stannite-type SnCdCu2Te4 by HSE06+D3 -> ΔE vs. competing phases -1 meV/atom
InTi2C (R-3m) by r²SCAN -> ΔE vs. competing phases 29 meV/atom, Fermi-level density of states 0.32 per eV per atom
hexagonal perovskite barium nickel trioxide by r²SCAN -> ΔE vs. competing phases -106 meV/atom
GaAuZr (F-43m) by r²SCAN -> ΔE vs. competing phases 31 meV/atom